Simulation summary

formula; case; theory; local moment on the S atom (charge +3, in its PAW sphere) [μB]; local moment on the S atom (charge +1, in its PAW sphere) [μB]
bromellite (beryllium oxide); S at the O position; r²SCAN; 0.45; 0.45